Computed values

* TaWMo2 in Cmm2: PBEsol intrinsic resistivity at 300 K 5.1 micro-ohm cm
* trigonal HgZn₂S₂Te in P3m1: PET-OMAD-S (machine-learned potential) formation energy from the elements -0.42 eV atom⁻¹
* TiP-type ZrAs in P63/mmc, -1% biaxial strain in the (0001) plane: r²SCAN DOS within ~0.2 eV of E_F 0.309 states/eV per atom, energy difference ΔE with respect to the unstrained lattice 2.403 meV/atom, direction-averaged in-plane stress σ_ip (positive for tension) -1.927 GPa
* SnSi3 in P3m1, +1% biaxial strain in the (0001) plane: HSE06 computed band gap E_g 0.62 eV
* cubic Na₄Br₃F in Pm3̄m: r²SCAN (remark: doubtful: it includes the strain energy of another functional's geometry) enthalpy of mixing ΔH_mix from the Fm3̄m end members NaF and NaBr 138.6 meV/atom
* cubic Ni₃OsAl₄ in Im3̄m: PET-OMAD-S (machine-learned potential) bulk modulus K 178 GPa
* orthorhombic WTaCSi in Pmm2: PBE DOS within ~0.2 eV of E_F 0.425 states/eV per atom, average electron speed at the Fermi level 3.965 10⁵ m/s
* tetragonal Hf₂Cd in I4/mmm: PBEsol formation energy from the elements -0.11 eV atom⁻¹